wurtzite AlN in P63mc, S on N's site next to S on N's site, charge -1, spin 1/2, about Cs symmetry, nucleus: Al with 4 N at 1.88 to 1.91 Å, 3.27 Å from the atom with the most spin by r2SCAN on HSE06 geometries -> ²⁷Al nuclear quadrupole coupling constant (NQCC) -2.67 MHz, spin-up minus spin-down electron count in the atom's Voronoi cell 0.010 electrons
α-Al2O3 in R-3c, Rh on Al's site, charge +2, spin 1, about C1 symmetry, nucleus: Al with 6 O at 1.81 to 2.03 Å, 2.88 Å from the atom with the most spin by PBEsol on HSE06 geometries -> ²⁷Al nuclear quadrupole coupling constant (NQCC) -3.02 MHz, spin-up minus spin-down electron count in the atom's Voronoi cell 0.005 electrons